Task: estimate the DFT-PBEsol result for a Ni$_{2}$TlS$_{2}$(101) slab [I4/mmm] (slab thickness = 7.1 Å).
Answer: work function 4.84 eV

Q: What does DFT-PBEsol give for a slab model of the (110) surface of ordered Mg$_{0.5}$Cd$_{0.5}$ (ca. 8 Å thick, outermost cadmium exchanged for lead)?
A: The work function is 3.92 eV.

Q: What does DFT (LDA) give for a NbMo(110) slab [I4$_{1}$/amd] (slab thickness = 6.7 Å)?
A: The work function is 4.79 eV.

Q: What does r2SCAN+SOC give for a ThRhSi$_{3}$(100) slab [I4mm] (slab thickness = 6.4 Å)?
A: The work function is 3.86 eV.

Task: estimate the DFT-PBEsol result for a TiRh(11-20) slab [R-3m] (slab thickness = 7.3 Å).
Answer: work function 3.93 eV

Task: estimate the optB86b-vdW result for a WGeSi(100) slab [I4mm] (slab thickness = 9.8 Å).
Answer: work function 4.98 eV

Q: What does DFT-r2SCAN give for a CoAl$_{3}$(11-20) slab [R-3m] (slab thickness = 5.6 Å) (remark: doubtful)?
A: The work function is 4.17 eV.

Task: estimate the DFT (LDA) result for a bct indium(100) slab (slab thickness = 10.1 Å).
Answer: work function 4.02 eV
When In (I4/mmm) is measured, the work function is 4.1 eV.